First-principles data

Task: estimate the B3LYP-D4/C-PCM result for the second transition state in the aqueous cleavage of the Si-Ge bond of SiH2(GeH3)-GeH3 (a cluster model of SiGe) by water (3 further explicit waters, in pure water, associative path; at this point: Si-Ge breaks).
Answer: d(Si–Ge) for the bond to the leaving group 2.982 Å and magnitude of the imaginary vibrational frequency 84 1/cm

Q: What does r2SCAN give for a pair made of interstitial oxygen and arsenic incorporated on the silicon sublattice (Oᵢ–As_Si) in alpha-quartz silicon dioxide (net charge +1 e)?
A: The Bader charge on a single O atom at 0.9 Å from the defect centre is -0.56 e, the Bader charge on a single O atom at 1.8 Å from the defect centre is -0.79 e, the Bader charge on a single O atom at 2.0 Å from the defect centre is -1.32 e, the Bader charge on a single O atom at 2.1 Å from the defect centre is -1.31 e, the Bader charge on a single O atom at 2.2 Å from the defect centre is -1.30 e and the Bader charge on a single Si atom at 3.0 Å from the defect centre is 3.21 e.

Task: estimate the G0W0@r2SCAN + r2SCAN relaxation energies result for chlorine incorporated on the arsenic sublattice (Cl_As) in AlAs (aluminium arsenide) (remark: not converged with the cell's size; not checked against measurements).
Answer: E(+2/0) - E_VBM 1.61 eV

Task: estimate the RPBE//rev-vdW-DF2 result for Mo((CH3)3CN)2(N(CH3)2)2(NH) adsorbed on Mo/N-terminated β-Mo2N(001) (remark: the same calculation in rev-vdW-DF2 missed its lab check).
Answer: formation energy referenced to solid Mo and gas-phase CH₄, NH₃ and H₂ 12.57 eV

Q: What does PBEsol ΔSCF on r2SCAN+rVV10 geometries give for a Mo atom (in F5Mo; bonded to 5 F, and to 2 O of the surface) of the adsorbed product of the step MoF6 → MoF5* + F* on clean monoclinic HfO₂(-111) slab (coverage = 0.76/nm2) (remark: its lab check passed, but had no case like this; its calibration, in a metal, may not carry over; the product may have lower forms; less sure, as electrons probably drifted into a level that the hole pulls down; functionals disagree widely; less sure for a transition metal in a compound)?
A: The Mo 3d5/2 binding energy (referenced to the vacuum level of the adsorbate-free surface, calibrated to one measured line) is 238.66 eV.

Task: estimate the PBE0-D3(BJ)//ωB97X-D3(BJ) result for the gas-phase dissociative ionization e⁻ + HMe-amd → CH3NHCNCH3⁺ + CH3 + 2 e⁻ (parent molecule: N,N'-dimethylacetamidine).
Answer: reaction threshold energy from thermochemistry at 0 K 9.45 eV

Q: What does r2SCAN give for Se-doped GaN (P63mc, 2.08% of N sites substituted, 9.2×10²⁰ cm⁻³) (periodically repeated neutral dopants, lattice constants fixed at the undoped r2SCAN values, no SOC) (remark: the same calculation in HSE06 missed its lab check)?
A: The optical effective mass along the c axis (undoped host, rigid bands, same electron concentration) is 0.389 m_0 and the in-plane (⊥ c) electron optical mass for the rigid-band host at equal carrier concentration is 0.437 m_0.

Q: What does rev-vdW-DF2 give for the reaction AlCl3* → AlCl2* + Cl* on Mo(111) (remark: this method puts whole depositions too far uphill)?
A: The reaction energy relative to isolated adsorbed species, without coadsorbate interactions is -0.19 eV.

Q: What does RPBE//rev-vdW-DF2 give for SiH2Cl adsorbed on Co/Si-terminated CoSi(100) precovered with 20.5 Co per nm² (1.17 nm² cell) (remark: the same calculation in rev-vdW-DF2 missed its lab check on clean surfaces; an adsorbed state may be short-lived)?
A: The formation energy E_f with respect to gaseous SiH₄, HCl and H₂ is -2.09 eV and the ΔΔE_ads vs. clean surface (positive = weaker binding) is -0.70 eV.

Q: What does ωB97M-V//PBE0-D3(BJ) give for the gas-phase reaction InMe2(SMe) → InMe2 + SMe (remark: not checked against measurements)?
A: The bond dissociation energy at 298 K (as an enthalpy) is 305.5 kJ/mol, the Gibbs energy change on reaction at 298 K and 1 bar is 259 kJ/mol, the Gibbs energy change on reaction at 500 K and 1 bar is 224 kJ/mol and the Gibbs energy change on reaction at 700 K and 1 bar is 190 kJ/mol.

Q: What does transition-state theory on rev-vdW-DF2//r2SCAN+rVV10 give for the reaction MoOCl4 → MoOCl3* + Cl* on amorphous MoO₃ with an OH density of 4.1 nm⁻², as a model of native Mo oxide (in-plane cell area 1.46 nm², pressure of the gas 10 Pa) (remark: this method missed its lab check on sticking probabilities; from a constrained structure, not a true saddle; one patch of a glass that a learned potential made; the product can fall back, so it assumes a further step that takes 1 s; with estimated vibrations)?
A: The log₁₀ of the net reaction rate per surface site (s⁻¹) at 150 °C, side reactions ignored is -4.7, the log₁₀ of the net reaction rate per surface site (s⁻¹) at 250 °C, side reactions ignored is -6.4, the log₁₀ of the net reaction rate per surface site (s⁻¹) at 350 °C, side reactions ignored is -7.6 and the log₁₀ of the net reaction rate per surface site (s⁻¹) at 450 °C, side reactions ignored is -8.4.

Q: What does r2SCAN+rVV10 give for an antiparallel SnSe₂ homobilayer switching from AbC AcB to AbC BaC stacking by interlayer sliding (out-of-plane pressure of 4 GPa, stacking labeled bottom to top, anions in uppercase) (remark: not checked against measurements)?
A: The shear DW energy (FK model) is 1.291 eV/nm, the formation energy of a tensile domain wall within the FK model is 2.100 eV/nm and the FK-model width of a tensile domain boundary is 3.32 nm.

Task: estimate the ωB97M-V//ωB97X-D3(BJ) result for the gas-phase dissociative electron attachment e⁻ + NiClBr → NiCl + Br⁻ (remark: not checked against measurements; an electronic state is unsure).
Answer: reaction threshold energy from thermochemistry at 0 K -0.13 eV

Q: What does HSE06 give for Zr_W–H_ad complex in free-standing monolayer 2H-WSe₂ (remark: the same atoms are lower as another defect; such sites, shapes and spins missed their lab check)?
A: The net spin magnetic moment (q = +1) is 0.0 μB, the shortest Zr–H interatomic distance at charge +1 is 2.04 Å, the Bader charge of Zr for the defect in charge state +1 is 1.75 e, the shortest H–Se interatomic distance at charge +1 is 1.59 Å, the Bader charge of H for the defect in charge state +1 is -0.10 e and the net spin magnetic moment (q = 0) is 1 μB.

Q: What does r2SCAN give for Rh (metallic rhodium) (space group Fm-3m) (under (111)[1-10] shear, all other stress components relaxed)?
A: The relative volume change at 17.5% shear strain is 1.5 %.

Task: estimate the r2SCAN result for the (43-73) twin boundary in hcp Ru (remark: not checked against measurements).
Answer: ideal brittle fracture energy of the perfect lattice on the GB planes 7.13 J m-2

Q: What does DD-PBE0 on r2SCAN geometries give for interstitial Cu in amorphous MgAl₂O₄ (q = +1 e, Fermi level in mid-gap, arithmetic mean over the global-minimum sites of the cells) (remark: not checked against measurements; a learned potential made the glass)?
A: The dissolution energy with respect to a free Cu atom is -2.34 eV.

Task: estimate the transition-state theory on r2SCAN+rVV10 result for the reaction butanal → butanal* (bound by its C and its O) on a-Al₂O₃ (7.2 OH/nm²) (in-plane cell area 1.11 nm², pressure of the gas 10 Pa) (remark: this method missed its lab check on sticking probabilities; includes a surface proton's move; one patch of a glass that a learned potential made; the slab has a lower form; with estimated vibrations).
Answer: log10 of the frequency factor for reaction of the adsorbed molecule in s⁻¹ at 250 °C 11.7 and decadic logarithm of the rate coefficient in s⁻¹ for reaction out of the adsorbed state at 250 °C 6.7

Q: What does r2SCAN+rVV10 give for tricarbonyl(2,3-dimethylbutadiene)ruthenium adsorbed on a full inhibitor layer of acetylacetone (enol) (bound by Hacac → C5H7O2* + ½ H2; 3.4 per nm²), less one molecule per cell, on bare TiN(100) surface (1.78 nm² of surface per supercell) (remark: its electronic state is in doubt)?
A: The smallest adsorbate–inhibitor H–H separation is 2.26 Å, the Ru height of the precursor above the pristine layer's top heavy atom is 3.7 Å and the net QTAIM (Bader) charge of the adsorbed species is -0.01 e.

Q: What does TASK give for As on Ga's site near the interface of Al2O3 on As-terminated In0.5Ga0.5As(001) (8.3 Å deep in In₀.₅Ga₀.₅As, interface 1, top As-terminated In₀.₅Ga₀.₅As(001)/Al₂O₃ interface) (remark: one site in one model; shallow levels aren't counted)?
A: The q(E_F = E_VBM), In₀.₅Ga₀.₅As is 2 e and the charge state with the lowest formation energy for E_F at the CBM of In₀.₅Ga₀.₅As is 0.00 e.

Q: What does r2SCAN give for an O atom (bonded to 1 In, 1 Ga and 1 Zn at 1.85 to 2.06 Å) in InGaZnO₄ in a low-density amorphous state at 5.53 g/cm³ (sample 8, generated by quenching, no defect introduced) (remark: such values missed their lab check; a learned potential made the glass)?
A: The ¹⁷O C_Q is 4.99 MHz and the η_Q is 0.61.

Task: estimate the r2SCAN+rVV10 result for the etch step (*O)(*Si)(*SiF)SiF + HF(g) → (*O)(*SiF)SiF2 + *SiH (HF breaking the Si-Si back bond; O inserted in one of its back bonds) on Si(100)-(2×1):F with one F per dimer atom (simulation box with 1.18 nm² in-plane area) (remark: this method missed its lab check on barriers).
Answer: intrinsic activation barrier (referenced to the adsorbed reactants) 1.53 eV, energy of the transition state with respect to the infinitely separated reactants 1.07 eV and ΔE‡_rev 2.56 eV

Task: estimate the ωB97M-V/SMD//B3LYP-D4 with no outer waters and a literature proton hydration energy result for the aqueous half-reaction [Ce(HO2)2(H2O)5]²⁺ + e⁻ ⇌ [Ce(HO2)2(H2O)5]⁺ (ligand, in any protonation state: peroxide) (remark: this method missed its lab check; the method's mean absolute error on like measurements is 0.49 V).
Answer: E° vs SHE 1.24 V

Q: What does scalar-relativistic r2SCAN give for an isolated pair of neutral O and Ga atoms (lowest electronic state found)?
A: The ε_HOMO(R = 0.9 Å) is -3.03 eV, the ε_HOMO(R = 1 Å) is -4.36 eV, the ε_HOMO(R = 1.1 Å) is -5.37 eV, the ε_HOMO(R = 1.2 Å) is -6.05 eV, the ε_HOMO(R = 1.3 Å) is -6.50 eV and the ε_HOMO(R = 1.4 Å) is -6.83 eV.